Calculated properties

Crystal  Space group  Method  Lowest optical phonon at the zone centre (negative if imaginary) [cm⁻¹]
YRbSSe  R3m  r2SCAN  74.72